Mo₄ThRb₄O₁₆ [C2/c, #15], H interstitial defect, under the most favorable growth conditions for the defect
functional: r²SCAN with HSE06 band edges
formation energy with Fermi level at valence band top (charge +1): -2.38 eV
formation energy with Fermi level at valence band top (charge 0): 0.95 eV

(001)-oriented barium bromosilicate surface [C2/c, #15], terminated by a half layer of Br, with Ba beneath, from the bulk band edges
functional: r²SCAN+rVV10
ionization energy: 5.8 eV